First-principles data

HSE06 on r2SCAN+rVV10 geometries predicts that a 5-layer stack of WSe2 in AbA CaC BcB CaC AbA stacking (sites lettered from the bottom, anions in capitals) (remark: not checked against measurements) has a mean electrostatic potential at layer 2's atoms minus layer 1's (from the bottom) of 52.2 mV, a mean electrostatic potential at layer 3's atoms minus layer 2's (from the bottom) of 45.2 mV, a mean electrostatic potential at layer 4's atoms minus layer 3's (from the bottom) of -45.2 mV and a mean electrostatic potential at layer 5's atoms minus layer 4's (from the bottom) of -52.2 mV.
rev-vdW-DF2 gives AbA/BaB/AbA/BaB-stacked 4-layer WS2 (sites lettered from the bottom, anions in capitals) (remark: not checked against measurements) a mean electrostatic potential at layer 2's atoms minus layer 1's (from the bottom) of 8.1 mV, a mean electrostatic potential at layer 3's atoms minus layer 2's (from the bottom) of 0.0 mV and a mean electrostatic potential at layer 4's atoms minus layer 3's (from the bottom) of -8.1 mV.